First-principles data

1. GaPdRu2Sc4 (R-3m), (11-20) face, t_film = 9.1 Å: WC density of states within about 0.2 eV of the Fermi level 0.687 states/eV per atom
2. Ca2Pt4ZnSn3 (P-4m2): AM05 density of states within about 0.4 eV of the Fermi level 0.516 states/eV per atom
3. Sc2RuAgC (P4/mmm): LDA density of states within about 0.4 eV of the Fermi level 0.538 states/eV per atom
4. Sr2Ru2As2N (C2/m), Sb substituting for As, 1 in 8: r²SCAN substitution energy 0.7 eV
5. Rh2NiAl3 (P4/mmm), neutral Ni vacancy, 24-atom cell, from the pure elements: r²SCAN+rVV10 defect formation energy 1.2 eV
6. Sn3Pd2Ca3 (C2/m): r²SCAN lowest optical phonon at the zone centre (negative if imaginary) 25.63 cm⁻¹
7. Zr2MnIn2S6 (C2/m), (010) face, t_film = 5.4 Å: r²SCAN+rVV10 (remark: not the ground state) largest spin moment on one atom 3.965 μB
8. chalcopyrite CdGeAs2 (I-42d), Mg_{Cd}, 1 in every 8 substituted: HSE06 theoretical widest gap near the Fermi level 0.587 eV, theoretical gap between filled and empty levels 0.587 eV [measured: undoped CdGeAs2 (chalcopyrite, I-42d): band gap = 0.53 eV (298 K)]